Computed values

[MACE-MPA-0 (machine-learned potential)] cubic HfB: volume = 14 A^3/atom
[PBE+U] Eu4SrSe5 (space group C2/m): volume = 31 A^3/atom